First-principles data

Formula & System & Functional & Remark & Result \\
\hline
isolated neutral Sb–Pb atom pair & lowest of the calculated electronic states & scalar-relativistic r2SCAN & - & HOMO level at 0.4 Å separation -4.62 eV; HOMO level at 0.45 Å separation -4.15 eV; HOMO level at 0.5 Å separation -3.79 eV; HOMO level at 0.6 Å separation -4.19 eV; HOMO level at 0.7 Å separation -1.71 eV; HOMO level at 0.8 Å separation -1.59 eV \\
germanium & substitutional gallium impurity complexed with hydrogen in an interstitial position, at the measured lattice, charge 0, atom: Ge with 1 H at 1.58 Å and 3 Ge at 2.43 Å, 1.6 Å from the defect & DFT-r2SCAN & - & QTAIM atomic charge of Ge in the ground state 0.23 e; defect-induced change in the Bader charge on germanium 0.23 e \\
gas-phase ion-pair formation e⁻ + Ti(NH2)3(NMe2) → Ti(NH2)3⁺ + NMe2⁻ + e⁻ & - & PBE0-D3(BJ)//ωB97X-D3(BJ) & not checked against measurements & E$_{th}$ (thermochemical, 0 K) 9.04 eV \\
*CHCH$_2$CCCHCHC → *CHCHCCCHCHC + *H over Ir(211) & - & optB88-vdW//rev-vdW-DF2 & not checked against measurements & reaction energy E$_{rxn}$, non-interacting separate adsorbates -0.39 eV \\